We ran r²SCAN shifted to the HSE06 gap on triclinic F₄MgSn [P1̄] and found that its refractive index extrapolated to infinite wavelength is 1.72, its clamped-ion dielectric permittivity ε(∞) is 2.95, its n(589 nm) is 1.76, its optical birefringence (λ → ∞) is 0.100, its double refraction for 589 nm light is 0.128 and its ν_d is 25.
When tetragonal FK₂RbSe [P4/mmm] is calculated with r²SCAN+rVV10 shifted to the HSE06 gap, the refractive index extrapolated to infinite wavelength is 1.82, the clamped-ion dielectric permittivity ε(∞) is 3.33, the n(589 nm) is 1.90, the optical birefringence (λ → ∞) is 0.024, the double refraction for 589 nm light is 0.034 and the ν_d is 14.
When orthorhombic Ca₂N₄RbRe [Pmn2₁] is calculated with r²SCAN shifted to the HSE06 gap, the refractive index extrapolated to infinite wavelength is 2.18, the clamped-ion dielectric permittivity ε(∞) is 4.77, the n(589 nm) is 2.29, the optical birefringence (λ → ∞) is 0.012, the double refraction for 589 nm light is 0.017 and the ν_d is 15.
We ran r²SCAN shifted to the HSE06 gap on Bi2ZnB2O7 [Pba2] and found that its refractive index extrapolated to infinite wavelength is 2.04, its clamped-ion dielectric permittivity ε(∞) is 4.16, its n(589 nm) is 2.09, its optical birefringence (λ → ∞) is 0.039, its double refraction for 589 nm light is 0.043 and its ν_d is 29.